First-principles data

free-standing wurtzite (P6_3mc) GaN(10-10) slab with 6 cation layers, unpassivated slab, 2×1 in-plane supercell, 1 Al in place of Ga per 33 Å², dopants in the second cation plane; r2SCAN on r2SCAN+rVV10 geometries (remark: not checked against measurements); solution energy (taking up wurtzite AlN and giving off wurtzite GaN): 0.029 eV per Al; change in vacuum-level offset upon doping (face nearer the dopants minus far face): -0.03 eV